Simulation summary

## (V_O + N) complex near the SiO2/4H-SiC interface, polar faces, depth 0.9 Å in a-SiO2 from interface 1, on Si-face 4H-SiC (0001)
HSE06 hybrid DFT results
remark: one site in one model; one charge is only metastable; its rebonding leaves an atom further out short of a bond; this method missed its lab check
thermodynamic transition level ε(+2/+1) relative to the 4H-SiC valence band maximum: -0.31 eV
thermodynamic transition level ε(+1/0) relative to the 4H-SiC valence band maximum: -0.04 eV